At the HSE06 ΔSCF on r2SCAN geometries level, an O atom (neighbours Ga at 1.91 Å (which has 5 O), Ga at 1.92 Å (5 O), Zn at 1.94 Å (4 O); 2.79 Å from the defect) at an O vacancy holding one H (charge +1; as H on metal; the missing O was bonded to 1 Ga and 3 Zn; nearest metals Ga at 1.8 Å, Zn at 1.9 Å, Zn at 2.9 Å, Zn at 3.1 Å and Ga at 3.3 Å) in amorphous InGaZnO4 (cooled at 3 K/ps) (remark: not checked against measurements; a learned potential made the glass; includes a lasting rearrangement of the glass; without the cell's charged background, about 0.2 eV higher per unit of positive charge) shows a core-level O 1s binding-energy shift (relative to its element's mean in the defect-free film) of 0.29 eV.